Computed values

Compound & System & Method & Remark & O 1s BE (vs. E_vac of the adsorbate-free surface, one-point calibration to experiment) [eV] & O 1s chemical shift referenced to the substrate's own O 1s line [eV] \\
\hline
hydroxylated α-cristobalite SiO2(101) (single silanols, 4.9 OH/nm²) & surface O atom (bonded to Si, and to Hf of the adsorbate; 0.3 Å below the adsorbate-free surface's top heavy atom) beside the adsorbed product of the step O-HfI3* + H2O → O-HfI2(OH)* + HI (earlier: HfI4 binds at O-H and loses I as HI), 0.61 nm⁻² coverage & HSE06 ΔSCF on r2SCAN+rVV10 geometries & its lab check passed, but had no case like this; the product may have lower forms & 537.22 & -0.73 \\